the reaction of adsorbed Al(CH3)2 with adsorbed RhCl(CO)2 to form adsorbed Al(CH3)2Cl and Rh(CO)2 on Rh(211) was studied in RPBE//rev-vdW-DF2 (remark: the barrier may be far too high, as the path may not begin at the reactant's lowest pose; only an estimate, as no saddle converged; further bonds break past the saddle), where its activation barrier with respect to the separately adsorbed reactants equals 1.21 eV.